Calculated properties

We ran r²SCAN on a neutral missing Pd atom (site 2 of 2) in Pd3Pt5 (P4/mmm) (32-atom cell) and found that its average outward breathing displacement of the defect's nearest neighbours is -0.040 Å and its largest atomic shift in the host crystal is 0.065 Å.
We ran r²SCAN on neutral Mn on the Zr site in Sn2MnZr3Hf3 (P31m) (27-atom cell) and found that its average outward breathing displacement of the defect's nearest neighbours is -0.040 Å and its largest atomic shift in the host crystal is 0.138 Å.